{"formula": "Pb3Bi", "sg": "Pm-3m", "xc": "DFT (r2SCAN)", "cell volume per atom [A^3/atom]": 31}